[r²SCAN+D3(BJ)] BiSF (space group Pnma, orthorhombic), neutral fluorine monovacancy, 24-atom supercell, elemental reference states: E_form = 4.5 eV
[r²SCAN+SOC] Ta10Ge5Si (space group F222), neutral Ge vacancy (10-fold site), 32-atom cell, from the pure elements (remark: doubtful: it includes the strain energy of another functional's geometry): E_form = 3.7 eV
[PET-OMAD-S (machine-learned potential)] Hf3CuZn8 (space group Cm, monoclinic), neutral zinc monovacancy (site 2 of 4), 36-atom supercell, elemental reference states: E_form = 1.7 eV
[r²SCAN+SOC] Hf3Ti7Ga3Sb3 (space group P-62m, hexagonal), neutral antimony-on-hafnium antisite defect, 32-atom supercell, elemental reference states (remark: doubtful: it includes the strain energy of another functional's geometry): E_form = 2.6 eV
[r²SCAN+rVV10] CsLiSeO4 (space group F-43m), neutral Se vacancy, 56-atom cell, from the pure elements (remark: doubtful: the cell's symmetry or starting geometry may have kept it from a lower structure): E_form = 11.1 eV
[PBEsol] Ba2TiMoO6 (space group Fm-3m, cubic), neutral titanium monovacancy, 40-atom supercell, elemental reference states: E_form = 5.4 eV
[r²SCAN+SOC] La2AgBi (space group P4/mmm, tetragonal), neutral lanthanum monovacancy, 32-atom supercell, elemental reference states (remark: doubtful: it includes the strain energy of another functional's geometry): E_form = 1.4 eV
[r2SCAN] Mg2ScGe (space group P4/mmm, tetragonal), neutral scandium monovacancy, 32-atom supercell, elemental reference states: E_form = 1.3 eV
[HSE06] Ag4Zn2Al (space group Cmmm, orthorhombic), neutral silver monovacancy (10-fold site), 28-atom supercell, elemental reference states (remark: doubtful: it includes the strain energy of another functional's geometry): E_form = 0.6 eV
[r2SCAN] CaZnO2 (space group Pnma, orthorhombic), neutral oxygen monovacancy (5-fold site), 32-atom supercell, elemental reference states: E_form = 4.6 eV
[r2SCAN] Mg3In (space group P63/mmc, hexagonal), neutral magnesium-on-indium antisite defect, In-rich case, periodic cell with 24 atoms: E_form = 0.7 eV
[PBEsol] Y6In2O (space group Fm-3m, cubic), neutral indium monovacancy, 36-atom supercell, elemental reference states (remark: doubtful): E_form = 3.9 eV